## (010)-oriented monoclinic Au$_2$La$_3$As$_4$ surface [C2/m], 8.4 Å thick film
HSE06 results
theoretical bandgap: 0.00 eV

## RhNi4Al5 [P4/mmm], (110) surface, 8.2 Å film
PET-OMAD-S (machine-learned potential) results
surface energy per unit area: 1.67 J/m2

## monoclinic Ni$_2$Pt$_3$Co [C2/m]
PBEsol results
shortest interatomic distance d$_{min}$: 2.567 angstrom

## monoclinic CoIr$_3$Ru [C2/m]
PBEsol results
theoretical bandgap: 0.00 eV